Calculated properties

| Crystal | Space group | System | Method | Result |
|---|---|---|---|---|
| 4H-silicon carbide | P6₃mc, hexagonal | boron at an interstitial site (Bᵢ), 4H polytype, charge state +2, S = 1/2, approximately C_3v symmetry | r2SCAN on HSE06 geometries | net unpaired spin on all boron atoms combined 0.44 electrons; net unpaired spin on all carbon atoms combined 0.31 electrons; net unpaired spin on all silicon atoms combined 0.25 electrons |
| alpha-quartz silicon dioxide | P3₂21, trigonal | carbon–boron defect pair (C_O–B_Si), spin-1 center in the -1 charge state, symmetry close to C1 | HSE06 | net unpaired spin on all boron atoms combined 0.01 electrons; net unpaired spin on all carbon atoms combined 1.67 electrons; net unpaired spin on all oxygen atoms combined 0.23 electrons; net unpaired spin on all silicon atoms combined 0.10 electrons |